At the r2SCAN level, PbCr$_{7}$ [I4/mmm, No. 139] (remark: doubtful: it relaxed to a cell whose proportions differ from the given one's by over 8%) shows an atomic volume of 16.0 Å3/atom. At the PET-OMat-S (machine-learned potential) level, MgMoTiC [P6$_{3}$mc, No. 186] shows an isotropic shear modulus μ (Hill approximation) of 63.59 GPa, an isotropic Young's modulus in the Voigt–Reuss–Hill (VRH) scheme of 159.0 GPa, an elastic stiffness constant C$_{11}$ of 228.4 GPa, an elastic stiffness constant C$_{12}$ of 68.69 GPa, an elastic stiffness constant C$_{13}$ of 50.74 GPa and an elastic stiffness constant C$_{33}$ of 171.3 GPa. At the PBEsol+DMFT level, Pd$_{2}$ZrBaSb$_{2}$ [P$\bar{3}$m1, No. 164] (+1.5% isotropic strain within the (0001) plane) shows a maximum dynamically screened moment of a d shell in the paramagnetic state of 0.017 Bohr magnetons, a highest instantaneous on-site magnetic moment of the d electrons of 0.688 Bohr magnetons and a quasi-particle mass in units of the bare band mass of 1.007. At the LDA level, ZnLiKTe$_{2}$ [I$\bar{4}$m2, No. 119] shows an elastic stiffness constant C$_{33}$ of 53.10 GPa, an elastic stiffness constant C$_{44}$ of 9.47 GPa, a Poisson's ratio (Hill) of 0.302, a longitudinal sound velocity v$_{l}$ (polycrystalline) of 3.258 km/s, an aggregate shear-wave velocity V$_{S}$ of 1.734 km/s and a Debye temperature from elastic constants of 195.0 K. According to HSE06, MgSrO$_{2}$ [Cmcm, No. 63] has an electron band mass of 0.36 m_e. At the WC level, AlCuMg$_{2}$ [P6$_{3}$/mmc, No. 194] shows a density of states within about 0.2 eV of the Fermi energy of 0.307 states/eV per atom. At the PBEsol+DMFT level, AlCr$_{2}$TaC$_{2}$ [P6$_{3}$/mmc, No. 194] shows a maximum dynamically screened moment of a d shell in the paramagnetic state of 0.979 Bohr magnetons, a highest instantaneous on-site magnetic moment of the d electrons of 2.166 Bohr magnetons and a quasi-particle mass in units of the bare band mass of 2.033. According to PBEsol+DMFT, ZnMnIn$_{2}$F$_{6}$ [Fm$\bar{3}$m, No. 225] (uniaxial strain ∥ [110]: -2%) has a maximum dynamically screened moment of a d shell in the paramagnetic state of 4.903 Bohr magnetons and a highest instantaneous on-site magnetic moment of the d electrons of 4.913 Bohr magnetons. At the SevenNet-0 (machine-learned potential) level, Ni$_{3}$Hf$_{2}$Y$_{2}$ [R$\bar{3}$m, No. 166] shows an isotropic shear modulus μ (Hill approximation) of 18.37 GPa, an isotropic Young's modulus in the Voigt–Reuss–Hill (VRH) scheme of 51.09 GPa, an elastic stiffness constant C$_{11}$ of 115.5 GPa, an elastic stiffness constant C$_{12}$ of 82.05 GPa, an elastic stiffness constant C$_{13}$ of 69.15 GPa and an elastic stiffness constant C$_{33}$ of 73.36 GPa. According to vdW-DF-cx, Pb$_{2}$SnZn$_{6}$Sc$_{6}$ [C2/m, No. 12] (remark: doubtful: it includes the strain energy of another functional's geometry) has a formation energy of -0.39 eV atom⁻¹. According to PBEsol, W3Ti2Si2C7 [R3m] has a density of states within about 0.4 eV of the Fermi energy of 0.401 states/eV per atom. At the r2SCAN level, Ge$_{3}$AsO$_{4}$F$_{3}$ [R3, No. 146] (at a pressure of 2 GPa) shows a cell parameter a of 11.29 angstrom, a c-axis length of 4.546 angstrom, a D$_{calc}$ of 4.112 g/cm^3, an average distance from each atom to its closest neighbor of 1.798 angstrom, a minimum distance from As to its nearest neighbors of 1.692 angstrom and a longest As–neighbour distance in the first coordination sphere of 1.693 angstrom. At the PBEsol level, Cd2GeTe4 [I-42m] shows an atomic volume of 33.5 Å3/atom. At the TASK level, CaBaNH [P6$_{3}$mc, No. 186] (uniaxial strain ∥ [0001]: +2.4%) shows an electron band mass of 2.89 m_e. At the PBEsol level, Ba2IrPtSe6 [Fm-3m] (at 2 GPa) shows an atomic volume of 24.3 Å3/atom. At the PET-OMat-S (machine-learned potential) level, Ni$_{12}$PdFe$_{3}$ [P4/mmm, No. 123] (sheared by +4.5% between the [001] and [110] axes) shows a strain energy E$_{s}$ of 8.858 meV atom⁻¹ and a τ of 5.608 GPa. At the GFN1-xTB (tight binding) level, InB$_{3}$NP$_{3}$ [Pm, No. 6] (at a pressure of 12 GPa) shows an atomic volume of 11.6 Å3/atom. According to vdW-DF, Ir$_{3}$RuO$_{8}$ [Immm, No. 71] (-1% isotropic strain within the (100) plane) has a density of states within about 0.4 eV of the Fermi energy of 0.503 states/eV per atom, a strain energy E$_{s}$ of 2.962 meV atom⁻¹ and a mean in-plane normal stress in the tension-positive convention of -4.479 GPa. According to r2SCAN, NiCoP [P4/nmm, No. 129] has a cell parameter a of 3.357 angstrom, a c-axis length of 5.673 angstrom, a D$_{calc}$ of 7.721 g/cm^3, an average distance from each atom to its closest neighbor of 2.144 angstrom, a minimum distance from Ni to its nearest neighbors of 2.243 angstrom and a longest Ni–neighbour distance in the first coordination sphere of 2.374 angstrom. At the HSE06 level, Rb₂KCu₃Bi₂ [R3̄m] shows an energy at which optical absorption first reaches 10 per micrometre of 2.355 eV, a reflectivity R(λ = 589 nm) of 30.74 %, a real part of the complex refractive index at 589 nm of 3.486, an extinction coefficient k at 589 nm of 0.088, a real part of the complex refractive index at 193 nm of 1.081 and an extinction coefficient k at 193 nm of 1.378. At the PBEsol+U level, Mg$_{4}$La$_{3}$Sr [P4/mmm, No. 123] shows an atomic volume of 31.0 Å3/atom. According to PBEsol, Ni$_{6}$FeW [P4/mmm, No. 123] has a density of states within about 0.2 eV of the Fermi energy of 1.218 states/eV per atom, a spin polarisation of the electronic states near the Fermi level of -39.71 %, a largest on-site spin moment of 2.940 Bohr magnetons, a MAE (positive for easy axis) of 0.075 meV atom⁻¹, a MCA energy density (+ easy axis, − easy plane) of 1.083 MJ/m³ and an orbital part of the moment on the most strongly magnetic element of 0.073 Bohr magnetons. At the PET-OMAD-S (machine-learned potential) level, Sn4ZnTe5 [I4] shows a K$_{0}$ of 40 GPa. At the rigid-ion Morse (force field) level, Zn$_{4}$SiGeO$_{8}$ [C2/m, No. 12] shows an isotropic shear modulus μ (Hill approximation) of 80.47 GPa, an isotropic Young's modulus in the Voigt–Reuss–Hill (VRH) scheme of 210.8 GPa, a Poisson's ratio (Hill) of 0.310, a longitudinal sound velocity v$_{l}$ (polycrystalline) of 7.093 km/s, an aggregate shear-wave velocity V$_{S}$ of 3.723 km/s and a Debye temperature from elastic constants of 575.1 K.